Calculated properties

formula & symmetry & functional & result & measured \\
\hline
monoclinic Ag₂MgSnSTe₃ & Cc, No. 9 & r2SCAN & formation enthalpy -0.44 eV/atom & - \\
Cu2ZnSnSe4 & Pmn21 & SOGGA11-X & computed lowest direct bandgap 2.526 eV & Cu2ZnSnSe4 (kesterite, I-4): band gap 1.0 eV (approximate value) \\